Calculated properties

1. RbNaAgF6 [C2]: DFT (r2SCAN) mean atomic volume 18.6 Å^3/atom
2. D022 VAl3 [I4/mmm]: DFT (r2SCAN) mean atomic volume 14.4 Å^3/atom
3. YAgZn [P63/mmc]: DFT (r2SCAN) mean atomic volume 21.0 Å^3/atom
4. orthorhombic Mn-Co-Sn compound MnCoSn [Pmmn]: DFT (r2SCAN) mean atomic volume 15.5 Å^3/atom